First-principles data

Within HSE06, tetragonal AgCa4AsSe2 (space group I4/mmm) is found to have a calculated direct band gap of 2.24 eV.

Within r2SCAN+rVV10, Pb2MgZn7Sn2O8 (space group P1) is found to have an average volume per atom of 15.3 Å^3/atom.

Within r2SCAN, Cd3Zn7Al4Se15 (space group P1) (no spin) is found to have a calculated density of 4.83 g/cm³ and an E_coh of 3.12 eV atom⁻¹.

Within r2SCAN, the (001) facet of tetragonal Ti5Sc2Mg2O2N7 (space group I4/mmm) (remark: on the ScN side of (001), next to Sc) is found to have a ΔE‡_diss from H2(g) (r²SCAN) of 1.84 eV, an E_a(H2* dissociation, r2SCAN) of 1.91 eV and a r2SCAN TS energy for H2 dissociation relative to the gas-phase molecule and clean surface of 1.84 eV.

The (01-15) facet of rhombohedral Ga3Ni2Li2 (space group R3m) (spin-restricted) was studied in r2SCAN, where its γ_surf equals 0.76 J m-2.

Within r2SCAN+rVV10, a neutral Ag vacancy in Ag2HgGeTe2Se2 (space group C2) (Ag-rich) is found to have an E_f of 0.24 eV.

orthorhombic SnTe2 (space group Pnnm) was studied in r2SCAN+rVV10, where its average volume per atom equals 34.8 Å^3/atom.

Within r2SCAN, NaCaMgZrCo3Si3 (space group P4/nmm) is found to have a net spin moment of 0.00 μ_B/atom.

Within r2SCAN, BeGeTeO6 (space group P42nm) is found to have a r2SCAN electronic dielectric constant of 4.07.

Within r2SCAN, Sc5RhPd3Cu (space group P4/nmm) is found to have a calculated density of 6.74 g/cm³, a signed distance to the hull of all other phases (positive above) of 29 meV per atom, an E_coh of 4.96 eV atom⁻¹ and a DOS at E_F of 0.57 per eV per atom.

NaGaTe2 (space group I4/mcm) was studied in r2SCAN+rVV10, where its average volume per atom equals 28.3 Å^3/atom.

A neutral Pt vacancy in Co7Pt3 (space group C2/m) (Pt-rich) was studied in r2SCAN, where its E_f equals 1.94 eV.

Within r2SCAN, rhombohedral IrLa2I2 (space group R-3m) is found to have an average volume per atom of 36.1 Å^3/atom.

Within r2SCAN+rVV10, InHf2GeTe2 (space group P-4m2) is found to have a calculated density of 9.96 g/cm³, a signed distance to the hull of all other phases (positive above) of 78 meV per atom, an E_coh of 4.84 eV atom⁻¹ and a DOS at E_F of 0.17 per eV per atom.

Ba8Ta16O31 (space group I4/mmm) was studied in r2SCAN, where its average volume per atom equals 13.7 Å^3/atom.

The (10-17) facet of rhombohedral Ca2PI (space group R-3m) was studied in r2SCAN, where its γ_surf equals 0.45 J m-2.